Calculated properties

Cu4MnSe4 (P-43m), temperature: 300
functional: Boltzmann equation in r2SCAN
average relative linewidth ⟨Γ/ω⟩ at 300 K from the r2SCAN phonon Boltzmann equation: 3.27 %
fraction of the phonon thermal conductivity carried by interband tunneling at 300 K (r2SCAN BTE): 3.35 %

LiCuF2 (R-3m, #166)
functional: Boltzmann equation in r2SCAN
average relative linewidth ⟨Γ/ω⟩ at 300 K from the r2SCAN phonon Boltzmann equation: 9.73 %

AgHg2GaSe4 (Cm, #8)
functional: Boltzmann equation in r2SCAN+rVV10
average relative linewidth ⟨Γ/ω⟩ at 300 K from the r2SCAN phonon Boltzmann equation: 8.70 %

CaAl2O4-II, temperature: 300
functional: Boltzmann equation in r2SCAN
average relative linewidth ⟨Γ/ω⟩ at 300 K from the r2SCAN phonon Boltzmann equation: 2.12 %
fraction of the phonon thermal conductivity carried by interband tunneling at 300 K (r2SCAN BTE): 29.80 %

Sc2GaS (Cmcm, #63), temperature: 300, grain: 1
functional: Boltzmann equation in r2SCAN+rVV10
average relative linewidth ⟨Γ/ω⟩ at 300 K from the r2SCAN phonon Boltzmann equation: 0.78 %
fraction of the phonon thermal conductivity carried by interband tunneling at 300 K (r2SCAN BTE): 1.30 %

NbSbO5 (C2/c, #15)
functional: Boltzmann equation in r2SCAN
average relative linewidth ⟨Γ/ω⟩ at 300 K from the r2SCAN phonon Boltzmann equation: 10.70 %

ordered Mg0.75Hg0.25O (Pm-3m, #221), temperature: 300
functional: Boltzmann equation in r2SCAN+rVV10
average relative linewidth ⟨Γ/ω⟩ at 300 K from the r2SCAN phonon Boltzmann equation: 17.30 %

BaPbHf2O6 (R3, #146), temperature: 300
functional: Boltzmann equation in r2SCAN
average relative linewidth ⟨Γ/ω⟩ at 300 K from the r2SCAN phonon Boltzmann equation: 9.29 %

La3GaTe2 (C2/m, #12), temperature: 300
functional: Boltzmann equation in r2SCAN
average relative linewidth ⟨Γ/ω⟩ at 300 K from the r2SCAN phonon Boltzmann equation: 0.56 %
fraction of the phonon thermal conductivity carried by interband tunneling at 300 K (r2SCAN BTE): 3.17 %

CaAs2P (P-1, #2), temperature: 300
functional: Boltzmann equation in r2SCAN+rVV10
average relative linewidth ⟨Γ/ω⟩ at 300 K from the r2SCAN phonon Boltzmann equation: 1.91 %
fraction of the phonon thermal conductivity carried by interband tunneling at 300 K (r2SCAN BTE): 3.77 %

Ba2Ag2HfSe5 (C2/m, #12)
functional: Boltzmann equation in r2SCAN+rVV10
average relative linewidth ⟨Γ/ω⟩ at 300 K from the r2SCAN phonon Boltzmann equation: 9.42 %

NaGd4S5 (R-3m), temperature: 300
functional: Boltzmann equation in r2SCAN
average relative linewidth ⟨Γ/ω⟩ at 300 K from the r2SCAN phonon Boltzmann equation: 0.79 %
fraction of the phonon thermal conductivity carried by interband tunneling at 300 K (r2SCAN BTE): 0.97 %

Y2SiTe (R-3m), temperature: 300, grain: 1
functional: Boltzmann equation in r2SCAN+rVV10
average relative linewidth ⟨Γ/ω⟩ at 300 K from the r2SCAN phonon Boltzmann equation: 0.46 %
fraction of the phonon thermal conductivity carried by interband tunneling at 300 K (r2SCAN BTE): 0.37 %

Sr4(CN2)N2 (Pnma)
functional: Boltzmann equation in r2SCAN
average relative linewidth ⟨Γ/ω⟩ at 300 K from the r2SCAN phonon Boltzmann equation: 9.69 %

Ag3AsS4 (Pmn21)
functional: Boltzmann equation in r2SCAN
average relative linewidth ⟨Γ/ω⟩ at 300 K from the r2SCAN phonon Boltzmann equation: 13.43 %

Pb2PtO6 (Pnnm, #58), temperature: 300
functional: Boltzmann equation in r2SCAN
average relative linewidth ⟨Γ/ω⟩ at 300 K from the r2SCAN phonon Boltzmann equation: 1.60 %
fraction of the phonon thermal conductivity carried by interband tunneling at 300 K (r2SCAN BTE): 4.00 %

Tl2Cu2SnTe4 (Fmm2, #42)
functional: Boltzmann equation in r2SCAN
average relative linewidth ⟨Γ/ω⟩ at 300 K from the r2SCAN phonon Boltzmann equation: 14.92 %

Sn3O4 (P21/c)
functional: Boltzmann equation in r2SCAN+rVV10
average relative linewidth ⟨Γ/ω⟩ at 300 K from the r2SCAN phonon Boltzmann equation: 1.17 %

Y2GaTe (R-3m), temperature: 300
functional: Boltzmann equation in r2SCAN
average relative linewidth ⟨Γ/ω⟩ at 300 K from the r2SCAN phonon Boltzmann equation: 1.10 %
fraction of the phonon thermal conductivity carried by interband tunneling at 300 K (r2SCAN BTE): 1.82 %

Na2CrO4 (Cmcm, #63)
functional: Boltzmann equation in r2SCAN
average relative linewidth ⟨Γ/ω⟩ at 300 K from the r2SCAN phonon Boltzmann equation: 16.70 %

Ag4HgI6 (Cc, #9)
functional: Boltzmann equation in r2SCAN
average relative linewidth ⟨Γ/ω⟩ at 300 K from the r2SCAN phonon Boltzmann equation: 26.32 %

PbLa2Te4 (I-42d)
functional: Boltzmann equation in r2SCAN+rVV10
average relative linewidth ⟨Γ/ω⟩ at 300 K from the r2SCAN phonon Boltzmann equation: 11.33 %

Cu4FeGe2S7 (C2, #5)
functional: Boltzmann equation in r2SCAN
average relative linewidth ⟨Γ/ω⟩ at 300 K from the r2SCAN phonon Boltzmann equation: 2.88 %

Sn5Te6 (C2/m), temperature: 300
functional: Boltzmann equation in r2SCAN
average relative linewidth ⟨Γ/ω⟩ at 300 K from the r2SCAN phonon Boltzmann equation: 3.89 %

Mg2ZnO3 (Immm, #71), temperature: 300
functional: Boltzmann equation in r2SCAN
average relative linewidth ⟨Γ/ω⟩ at 300 K from the r2SCAN phonon Boltzmann equation: 1.89 %
fraction of the phonon thermal conductivity carried by interband tunneling at 300 K (r2SCAN BTE): 3.13 %

Ag3TeSe (R32)
functional: Boltzmann equation in r2SCAN
average relative linewidth ⟨Γ/ω⟩ at 300 K from the r2SCAN phonon Boltzmann equation: 12.02 %

NaSH (P2_1/m, #11)
functional: Boltzmann equation in r2SCAN
average relative linewidth ⟨Γ/ω⟩ at 300 K from the r2SCAN phonon Boltzmann equation: 42.02 %

Ra3CdO4 (R-3c, #167)
functional: Boltzmann equation in r2SCAN
average relative linewidth ⟨Γ/ω⟩ at 300 K from the r2SCAN phonon Boltzmann equation: 9.60 %

RbEr2Cu3S5 (Cmcm, #63)
functional: Boltzmann equation in r2SCAN
average relative linewidth ⟨Γ/ω⟩ at 300 K from the r2SCAN phonon Boltzmann equation: 12.90 %

AgHgSI (P2_12_12_1, #19)
functional: Boltzmann equation in r2SCAN
average relative linewidth ⟨Γ/ω⟩ at 300 K from the r2SCAN phonon Boltzmann equation: 9.97 %

HfW2O8 (P213)
functional: Boltzmann equation in r2SCAN
average relative linewidth ⟨Γ/ω⟩ at 300 K from the r2SCAN phonon Boltzmann equation: 9.31 %

CsK(ClO4)2 (R-3m, #166)
functional: Boltzmann equation in r2SCAN
average relative linewidth ⟨Γ/ω⟩ at 300 K from the r2SCAN phonon Boltzmann equation: 55.70 %